MnP-type MoAs [Pnma]
functional: r²SCAN
shear modulus: 87 GPa
Young's modulus: 224 GPa

Fe8Co16Sn7B [Fm-3m]
functional: r²SCAN
shear modulus: 86 GPa
Young's modulus: 224 GPa

AlAs [Pbca]
functional: r2SCAN+rVV10
shear modulus: 32 GPa
Young's modulus: 84 GPa
experiment: AlAs (F-43m): shear modulus 44 GPa, Young's modulus 116 GPa

YNi4Ge [P6222]
functional: r²SCAN
shear modulus: 68 GPa
Young's modulus: 178 GPa

Ta3Co3GaSb2 [Imm2]
functional: r²SCAN
shear modulus: 95 GPa
Young's modulus: 243 GPa

CsRh4Pd6Zn4As4 [I4/mmm]
functional: r2SCAN+rVV10
shear modulus: 50 GPa
Young's modulus: 128 GPa

Mg3WO6 [R3]
functional: r²SCAN
shear modulus: 85 GPa
Young's modulus: 216 GPa

ThHfN2 [R-3m]
functional: r²SCAN
shear modulus: 144 GPa
Young's modulus: 353 GPa

AlTi2N3 [P4/nmm]
functional: r²SCAN
shear modulus: 202 GPa
Young's modulus: 490 GPa

Lu8Hf3Se18 [C2/m]
functional: r2SCAN+D4
shear modulus: 29 GPa
Young's modulus: 70 GPa

K5Hf12N18 [P2/m]
functional: r²SCAN
shear modulus: 72 GPa
Young's modulus: 181 GPa

CsRh3O6 [Cm]
functional: r²SCAN
shear modulus: 22 GPa
Young's modulus: 60 GPa

Nd2B2C2TeSe [Aea2]
functional: r2SCAN+rVV10
shear modulus: 55 GPa
Young's modulus: 132 GPa

Ir15Ga16 [Fm-3m]
functional: r²SCAN
shear modulus: 80 GPa
Young's modulus: 215 GPa

Hg3ZnS4 [P-43m]
functional: r2SCAN+rVV10
shear modulus: 17 GPa
Young's modulus: 46 GPa

Sr2Th3Ge3C [P63/mcm]
functional: r²SCAN
shear modulus: 38 GPa
Young's modulus: 96 GPa